DFT results

| Compound | Space group | Theory | Remark | Result |
|---|---|---|---|---|
| CoTiZr | P4/nmm, tetragonal | DFT-r2SCAN | - | volume-specific absorption cross-section σ_abs/V of a small sphere in H₂O (400–700 nm) 9.2 μm²/μm³; volume-specific absorption cross-section σ_abs/V of a small sphere in H₂O (700–1350 nm) 4.5 μm²/μm³ |
| MgHf3Pt2 | Pmc21 | DFT-r2SCAN | - | volume 20.0 Å3/atom |
| SnNa₂TeO₆ | P3̄1c, trigonal | DFT-r2SCAN | - | conduction-band effective mass 0.44 m_0 |
| Al₂ScY₄ | R3̄m, rhombohedral | DFT-r2SCAN | - | electric field gradient Vzz at Sc -0.27 ×10²¹ V/m²; Sc-site field-gradient asymmetry parameter 0.00; size of the Sc NMR quadrupolar coupling CQ 1.46 MHz; highest ν_NQR(Sc) 0.312 MHz; electric field gradient Vzz at Al 0.06 ×10²¹ V/m²; Al-site field-gradient asymmetry parameter 0.00 |
| Li8Sb2Se | Immm | DFT-r2SCAN | - | 5s orbital population per Sb atom (occupied states) 1.6; mean energy of the filled antimony 5s states measured from the valence band edge -8.59 eV; 5p orbital population per Sb atom (occupied states) 4.9; mean energy of the filled antimony 5p states measured from the valence band edge -1.64 eV; 4p orbital population per Se atom (occupied states) 5.3; mean energy of the filled selenium 4p states measured from the valence band edge -3.25 eV |
| Cu₄RbP₂ | R3̄m, rhombohedral | DFT-r2SCAN | - | unscreened Drude plasma energy 3.99 eV; minimum unscreened ħω_p over polarizations 0.22 eV; first (lowest) plasmon energy 1.43 eV; width of the transparent window on the high-energy side of the plasmon 0.00 eV; αs (opaque sample) 57 %; luminous transmittance of a 10 nm thick film 40 % |
| CoMgF₅ | P2₁/c, monoclinic | DFT-HSE06 | - | magnitude of the largest Co magnetic moment within atomic spheres 3.17 μB; magnitude of the largest F magnetic moment within atomic spheres 0.14 μB |
| TmAl | Pbcm | DFT-r2SCAN | - | volume-specific absorption cross-section σ_abs/V of a small sphere in H₂O (400–700 nm) 17 μm²/μm³; volume-specific absorption cross-section σ_abs/V of a small sphere in H₂O (700–1350 nm) 4.6 μm²/μm³ |
| CdAsO₂F | P2₁/m, monoclinic | DFT-r2SCAN | - | r2SCAN band gap without spin-orbit coupling 2.66 eV |
| PtSe₂ | Pbca, orthorhombic | r²SCAN+rVV10 | - | me* along b 0.40 m_0; electron effective mass me* along the a direction 0.55 m_0; effective mass of electrons along the crystallographic c axis 0.83 m_0 |
| In₅CrY | P4/mmm, tetragonal | DFT-r2SCAN | - | Y 4d partial density of states at the Fermi level per eV per Y atom 0.42; Cr 3d partial density of states at the Fermi level per eV per Cr atom 0.50; In 5s partial density of states at the Fermi level per eV per In atom 0.074; In 5p partial density of states at the Fermi level per eV per In atom 0.24 |
| NbNiRuZn | I-4m2 | DFT-r2SCAN | - | density of states at the Fermi energy 0.37 per eV per atom |
| Ag₂Mg₂La | I4/mmm, tetragonal | DFT-r2SCAN | - | size of the Mg NMR quadrupolar coupling CQ 3.83 MHz; highest ν_NQR(Mg) 1.15 MHz; electric field gradient Vzz at Ag -5.94 ×10²¹ V/m²; Ag-site field-gradient asymmetry parameter 0.00 |
| USrRa₂O₆ | P2₁/c, monoclinic | DFT-HSE06 | - | theoretical E_gap 4.17 eV |
| C15H14BrN2O3V | Pc | r²SCAN+rVV10 | - | electric field gradient Vzz at V -6.05 ×10²¹ V/m²; V-site field-gradient asymmetry parameter 0.94; size of the V NMR quadrupolar coupling CQ 7.61 MHz; highest ν_NQR(V) 1.48 MHz; electric field gradient Vzz at Br 75.6 ×10²¹ V/m²; Br-site field-gradient asymmetry parameter 0.08 |
| SnBiCsTe₃ | P2₁/m, monoclinic | r²SCAN+rVV10 | - | energy above the hull (EAH) 0.0 meV atom⁻¹; cohesive energy 2.97 eV per atom; density 5.70 g/cm³; formation energy with SOC -0.545 eV per atom |
| V2Rh3Pt3 | P-6m2 | DFT-r2SCAN | - | maximum ρλ over the transport axes 12.9 ×10⁻¹⁶ Ω m²; spin polarization P of the electric current 14 % |
| Cu₉Mn₃Dy₂P₇ | P6̄, hexagonal | DFT-r2SCAN | - | optical reflectivity R at 450 nm 47 %; optical reflectivity R at 550 nm 50 %; optical reflectivity R at 633 nm 51 %; optical reflectivity R at 650 nm 51 % |
| Co₂ScSb | Fm3̄m, cubic | DFT-r2SCAN | metallic, and in good metals electrons carry most of the heat | Pugh ratio (K/G) 1.84; vl 5.63 km s⁻¹; speed of sound (transverse waves) 3.17 km s⁻¹; vm 3.52 km s⁻¹; Debye temperature TD 427 K; minimum lattice contribution to the thermal conductivity 1.1 W m-1 K-1 |
| CaBiO2I | Cmcm | DFT-r2SCAN | - | theoretical min. direct gap (incl. SOC) 3.15 eV |
| NpK₂Te₃ | C2/m, monoclinic | r²SCAN+rVV10 | - | volume 37.3 Å3/atom |
| Pt₉PdV₂ | P4/mmm, tetragonal | DFT-r2SCAN | - | closest V–Pt contact distance 2.66 Å; distance between nearest platinum atoms 2.73 Å; closest Pd–Pt contact distance 2.75 Å |
| Np₂LiNa₃S₆ | C2/m, monoclinic | DFT-r2SCAN | - | formation energy from the elements -1.74 eV per atom |
| Al₄Au₃Ca₂Ge₂ | Cmmm, orthorhombic | DFT-r2SCAN | metallic, and in good metals electrons carry most of the heat | Pugh ratio (K/G) 2.29; vl 4.43 km s⁻¹; speed of sound (transverse waves) 2.32 km s⁻¹; vm 2.60 km s⁻¹; Debye temperature TD 284 K; minimum lattice contribution to the thermal conductivity 0.68 W m-1 K-1 |